Computed values

With AM05, we obtain for Zn4SiS6 [Cc] a calculated E_g (direct) of 1.708 eV.

With WC, we obtain for orthorhombic Al4P2AsSb [Pmm2] a calculated E_g (direct) of 0.612 eV.

With HSE06@PBE, we obtain for tetragonal SnSi2 [I-4m2] ((001) biaxial strain, ε = -0.75%) a calculated E_g (direct) of 0.813 eV.

As measured, unstrained GaAs (F-43m) has a band gap of 1.4 eV (300 K). Calculations on wurtzite gallium arsenide [P6_3mc] (-2.25% axial strain in the [11-20] direction) with HSE06@PBE yield a calculated E_g (direct) of 1.311 eV.

Calculations on tetragonal TlInTe2 [I4/mcm] with HSE06 yield a calculated E_g (direct) of 1.203 eV.

Calculations on InGaAl2N4 [P-42m] with GGA-PBEsol yield a calculated E_g (direct) of 1.889 eV.

Calculations on monoclinic SnGeSi2O8 [P2/m] with GGA-PBE yield a calculated E_g (direct) of 2.148 eV.

Calculations on trigonal BeMgO2 [P3m1] with HSE06@PBE yield a calculated E_g (direct) of 6.122 eV.

Calculations on an atomically thin sheet of HfSSe with HSE06@PBE yield a calculated E_g (direct) of 1.623 eV.

With HSE06@PBE, we obtain for Ga2AlP3 [I-4m2] (+1% uniaxial strain along [100]) a calculated E_g (direct) of 2.420 eV.

With optB88-vdW, we obtain for monoclinic SnPbGeSi3N8 [Pm] a calculated E_g (direct) of 1.238 eV.

With HSE06@PBE, we obtain for trigonal B2AsSb [P3m1] a calculated E_g (direct) of 1.686 eV.